TaNbCr$_{4}$ [I$\bar{4}$m2]
functional: RPA@r2SCAN
mixing enthalpy with respect to Fd$\bar{3}$m TaCr$_{2}$ and Fd$\bar{3}$m NbCr$_{2}$: 0.146 meV/atom